Computed values

At the transition-state theory on optB88-vdW//r2SCAN+rVV10 level, tris(acetylacetonato)ruthenium adsorbed on a full inhibitor layer of (dimethylamino)trimethylsilane (bound by SiMe3(NMe2) + H* → SiC3H9* + C2H7N; 2.8 per nm²), less one molecule per cell, on amorphous SiO2 with 4.1 OH per nm² (1.45 nm² cell, gas at 10 Pa) (remark: not checked against measurements; crowded by its periodic images; one patch of a glass that a learned potential made; the slab has a lower form; with estimated vibrations) shows a base-10 logarithm of the equilibrium fractional coverage of the intact adsorbate at 250 °C, without reactions of -4.9. According to transition-state theory on r2SCAN+rVV10, (cyclopentadienyl)tris(dimethylamido)hafnium adsorbed on a full inhibitor layer of 1,2,4-triazole (bound by triazole + NH2* → C2H2N3* + NH3; 3.4 per nm²) on non-crystalline Si3N4 with 4.3 surface NH2 and 4.3 surface NH per square nanometer (at a gas pressure of 10 Pa, in a 1.16 nm² simulation cell) (remark: not checked against measurements; one patch of a glass that a learned potential made; the slab has a lower form; with estimated vibrations) has a base-10 logarithm of the equilibrium fractional coverage of the intact adsorbate at 250 °C, without reactions of -9.2.